According to r²SCAN+rVV10, tetragonal AlBeTa<sub>4</sub> [P4/mcc, #124] has a ρ of 13.32 g/cm³, a decomposition energy (negative if stable) of 2 meV atom⁻¹, an E<sub>coh</sub> of 7.07 eV per atom and a density of states at the Fermi level of 0.47 per eV per atom.